Task: estimate the r²SCAN+rVV10 result for Ni5ZnAl2 (space group Cmmm).
Answer: density of states N(E) averaged over approximately E_F ± 0.2 eV 0.297 states/eV per atom

Task: estimate the LDA result for Ti2W2N3 (space group I4/mmm).
Answer: density of states N(E) averaged over approximately E_F ± 0.2 eV 0.356 states/eV per atom

Q: What does HISS give for Ba2Li6In (space group P-3m1)?
A: The density of states N(E) averaged over approximately E_F ± 0.2 eV is 0.409 states/eV per atom.

Task: estimate the HSE06 result for Ti2Se (space group P63/mmc).
Answer: density of states N(E) averaged over approximately E_F ± 0.2 eV 0.432 states/eV per atom, Hill shear modulus 54.27 GPa, VRH Young's modulus 142.7 GPa, c11 158.3 GPa, c12 112.9 GPa and c13 87.36 GPa

Q: What does r²SCAN+rVV10 give for Fe2CoPt3 (space group P2/m)?
A: The density of states N(E) averaged over approximately E_F ± 0.2 eV is 0.614 states/eV per atom, the spin polarization ratio near the Fermi energy is -57.57 % and the maximum site-projected spin moment is 3.294 Bohr magnetons.

Task: estimate the SOGGA11 result for CrCo (space group Pnma) (external pressure of 5 GPa).
Answer: density of states N(E) averaged over approximately E_F ± 0.2 eV 1.314 states/eV per atom

Task: estimate the PBEsol result for Sc4RhCo2Hg (space group R-3m) (under biaxial strain of +1.2% in the (0001) plane).
Answer: density of states N(E) averaged over approximately E_F ± 0.2 eV 0.651 states/eV per atom, spin polarization ratio near the Fermi energy -4.57 %, maximum site-projected spin moment 0.482 Bohr magnetons, energy relative to the unstrained structure 2.651 meV atom⁻¹ and half-trace of the in-plane stress tensor (compression negative) 2.076 GPa

Task: estimate the SCAN result for purple plague (AuAl2) (biaxially strained by +2% in the (111) plane, cell otherwise fixed).
Answer: density of states N(E) averaged over approximately E_F ± 0.2 eV 0.299 states/eV per atom, mean Fermi speed 11.10 10⁵ m/s, energy relative to the unstrained structure 12.01 meV atom⁻¹ and half-trace of the in-plane stress tensor (compression negative) 5.292 GPa

Task: estimate the vdW-DF-cx result for Ca2Ni2GaSn3 (space group Cm) (external pressure of 0.5 GPa).
Answer: density of states N(E) averaged over approximately E_F ± 0.2 eV 0.377 states/eV per atom

Q: What does LDA give for Ca8Pt (space group Fm-3m) (with the lattice vectors of Ca8Co) (remark: doubtful)?
A: The density of states N(E) averaged over approximately E_F ± 0.2 eV is 0.993 states/eV per atom.

Task: estimate the PBEsol result for Rh4Ni3 (space group Cm) (external pressure of 2.5 GPa).
Answer: density of states N(E) averaged over approximately E_F ± 0.2 eV 1.603 states/eV per atom, spin polarization ratio near the Fermi energy -9.66 % and maximum site-projected spin moment 0.492 Bohr magnetons

Task: estimate the vdW-DF3-opt1 result for CaPtGe2 (space group R-3m).
Answer: density of states N(E) averaged over approximately E_F ± 0.2 eV 0.323 states/eV per atom and mean Fermi speed 7.168 10⁵ m/s

Task: estimate the PBEsol result for MgLa2NiIn (space group P4/mmm).
Answer: density of states N(E) averaged over approximately E_F ± 0.2 eV 0.835 states/eV per atom

Q: What does PBEsol give for Gd3Se2F4 (space group I4/mmm) (with the lattice vectors of Gd3S2F4)?
A: The density of states N(E) averaged over approximately E_F ± 0.2 eV is 2.367 states/eV per atom, the spin polarization ratio near the Fermi energy is -98.00 % and the maximum site-projected spin moment is 6.752 Bohr magnetons.

Task: estimate the SOGGA11 result for Mn3Ir (space group I4/mmm).
Answer: density of states N(E) averaged over approximately E_F ± 0.2 eV 1.573 states/eV per atom and maximum site-projected spin moment 0.002 Bohr magnetons
In experiments on Mn3Ir (phase not stated), the ordered moment is 2.6 μB (for Mn).

Q: What does LDA give for TaPd2Au (space group R-3m)?
A: The density of states N(E) averaged over approximately E_F ± 0.2 eV is 0.671 states/eV per atom and the mean Fermi speed is 5.480 10⁵ m/s.

Task: estimate the rev-vdW-DF2 result for NbWMoSe6 (space group P3m1) (with the lattice vectors of NbWMoS6).
Answer: density of states N(E) averaged over approximately E_F ± 0.2 eV 0.333 states/eV per atom

Q: What does r²SCAN give for Sc2FeVO6 (space group R3) (remark: doubtful)?
A: The density of states N(E) averaged over approximately E_F ± 0.2 eV is 0.555 states/eV per atom.

Q: What does HISS+SOC give for Au4Si (space group I4/m)?
A: The density of states N(E) averaged over approximately E_F ± 0.2 eV is 0.191 states/eV per atom.

Q: What does r²SCAN+SOC give for ZrHg2Sb (space group I-4m2)?
A: The density of states N(E) averaged over approximately E_F ± 0.2 eV is 0.523 states/eV per atom and the mean Fermi speed is 4.315 10⁵ m/s.

Task: estimate the MS2 result for LaAgSe (space group P4/nmm).
Answer: density of states N(E) averaged over approximately E_F ± 0.2 eV 0.191 states/eV per atom

Task: estimate the PBEsol result for Ta3TiC2Si2 (space group P3m1).
Answer: density of states N(E) averaged over approximately E_F ± 0.2 eV 0.411 states/eV per atom, Hill shear modulus 99.99 GPa, VRH Young's modulus 260.2 GPa, c11 288.5 GPa, c12 161.4 GPa and c13 184.5 GPa

Task: estimate the HSE06 result for L12 VRh3.
Answer: density of states N(E) averaged over approximately E_F ± 0.2 eV 0.367 states/eV per atom and mean Fermi speed 7.352 10⁵ m/s

Task: estimate the LDA result for IrNiZn6 (space group Pmm2).
Answer: density of states N(E) averaged over approximately E_F ± 0.2 eV 0.338 states/eV per atom

Task: estimate the LDA result for ThS (space group Fm-3m).
Answer: density of states N(E) averaged over approximately E_F ± 0.2 eV 0.642 states/eV per atom

Task: estimate the HSE06 result for SnGeCSi5 (space group P222) (+3% uniaxial strain along [001], other dimensions held).
Answer: density of states N(E) averaged over approximately E_F ± 0.2 eV 0.056 states/eV per atom

Task: estimate the PBEsol result for BaNiPdP4 (space group I-4m2) (uniaxially strained by -1% along [100]).
Answer: density of states N(E) averaged over approximately E_F ± 0.2 eV 0.354 states/eV per atom, energy relative to the unstrained structure 0.255 meV atom⁻¹ and uniaxial stress (+ tensile, − compressive) -0.384 GPa

Q: What does r²SCAN give for Mg4Rh2PtAu (space group R-3m) (under biaxial strain of +0.5% in the (0001) plane)?
A: The density of states N(E) averaged over approximately E_F ± 0.2 eV is 0.159 states/eV per atom, the energy relative to the unstrained structure is 0.611 meV atom⁻¹ and the half-trace of the in-plane stress tensor (compression negative) is 1.337 GPa.

Q: What does r²SCAN give for Cu3Ga (space group Fm-3m)?
A: The density of states N(E) averaged over approximately E_F ± 0.2 eV is 0.258 states/eV per atom and the mean Fermi speed is 12.21 10⁵ m/s.

Q: What does r²SCAN give for CsRb3Cu2Sn2 (space group Pm) (+0.5% biaxial strain in the (010) plane)?
A: The density of states N(E) averaged over approximately E_F ± 0.2 eV is 0.681 states/eV per atom, the energy relative to the unstrained structure is 0.119 meV atom⁻¹ and the half-trace of the in-plane stress tensor (compression negative) is 0.136 GPa.

Task: estimate the LDA result for MgAu2Ga (space group Fm-3m).
Answer: density of states N(E) averaged over approximately E_F ± 0.2 eV 0.299 states/eV per atom and mean Fermi speed 10.47 10⁵ m/s

Q: What does AM05 give for Nb2C (space group P-3m1) (under biaxial strain of +2.25% in the (10-10) plane)?
A: The density of states N(E) averaged over approximately E_F ± 0.2 eV is 0.434 states/eV per atom, the mean Fermi speed is 4.553 10⁵ m/s, the energy relative to the unstrained structure is 11.09 meV atom⁻¹ and the half-trace of the in-plane stress tensor (compression negative) is 6.631 GPa.